LAK on r²SCAN geometries run on a-InGaZnO4 at a low density of 5.24 g/cm³, Ga atom (bonded to 4 O; 3.22 Å from the defect) at interstitial H (charge +1; as a hydroxyl; nearest metals Zn at 2.6 Å, Zn at 2.6 Å, In at 2.8 Å, In at 2.9 Å and Ga at 3.2 Å) (remark: such values missed their lab check; a learned potential made the glass) finished: quadrupole coupling C_Q of ⁷¹Ga = 20.8 MHz
DFT (r2SCAN) run on amorphous Ga2O3, Ga atom (bonded to 6 O; to 5 O without the defect; 3.86 Å from the defect) at an O vacancy holding two H (charge 0; as two H on metals; the missing O was bonded to 3 Ga; nearest metals Ga at 1.7 Å, Ga at 1.9 Å, Ga at 2.1 Å, Ga at 2.9 Å and Ga at 3.2 Å) (remark: such values missed their lab check; a learned potential made the glass) finished: quadrupole coupling C_Q of ⁷¹Ga = 29.2 MHz, field-gradient asymmetry η = 0.15